Computed values

We ran r²SCAN with HSE06 band edges on the F_i defect in beta-BaZrF6 and found that its PL FWHM (300 K, electron capture, initial charge 0) is 0.99 eV.
When Cs on Na's site in CsNaTe [P4/nmm] is calculated with r²SCAN+rVV10 with HSE06 band edges, the PL FWHM (300 K, electron capture, initial charge +1) is 0.37 eV.
When O on F's site in α-AlF3 [R-3c] is calculated with DD-RSH-CAM, the emission FWHM at 300 K for hole capture in charge state -1 is 1.03 eV.
When the v_O defect in Hf3O3N2 [Cm, monoclinic] (site 2a at 0.91 0 0.82) is calculated with r²SCAN with HSE06 band edges, the PL FWHM (300 K, electron capture, initial charge +2) is 0.60 eV.